Simulation summary

An O atom (bonded to 2 In, 1 Ga and 1 Zn at 1.86 to 2.40 Å) in amorphous 3:2:1 indium-gallium-zinc oxide (defect-free, quenched sample 4) was studied in LAK on r2SCAN geometries (remark: such values missed their lab check; a learned potential made the glass), where its C_Q(¹⁷O) equals 3.60 MHz. An O atom (bonded to 3 Ga; 3.33 Å from the defect) at an O vacancy (charge +2; the missing O was bonded to 3 Ga; nearest metals Ga at 2.0 Å, Ga at 2.1 Å, Ga at 2.7 Å, Ga at 2.9 Å and Ga at 3.3 Å) in amorphous Ga-Zn mixed oxide with a molar Ga-to-Zn ratio of 5:1 was studied in HSE06 on r2SCAN geometries (remark: such values missed their lab check; a learned potential made the glass; includes a lasting rearrangement of the glass), where its C_Q(¹⁷O) equals 4.73 MHz. Within HSE06 on r2SCAN geometries, an O atom (bonded to 2 Ga and 1 Zn; 2.85 Å from the defect) at interstitial H (charge -1; as a hydroxyl; nearest metals Ga at 2.4 Å, Zn at 2.6 Å, Zn at 2.7 Å, Zn at 3.1 Å and Ga at 3.2 Å) in amorphous Ga-Zn mixed oxide with a molar Ga-to-Zn ratio of 2:1 (remark: such values missed their lab check; a learned potential made the glass; metals trap two of the electrons; the sign means little, as η is near 1) is found to have a C_Q(¹⁷O) of 5.08 MHz. An O atom (bonded to 2 In and 2 Ga; to 1 In and 2 Ga without the defect; 3.28 Å from the defect) at an O vacancy holding one H (charge -1; as H on metal; the missing O was bonded to 2 In and 1 Ga; nearest metals In at 1.9 Å, In at 1.9 Å, Ga at 1.9 Å, In at 3.3 Å and Ga at 3.5 Å) in amorphous In-Ga mixed oxide with a molar In-to-Ga ratio of 1:2 was studied in HSE06 on r2SCAN geometries (remark: such values missed their lab check; a learned potential made the glass; metals trap two of the electrons, and in HSE06 such forms are almost never as stable as charge +1), where its C_Q(¹⁷O) equals 4.07 MHz.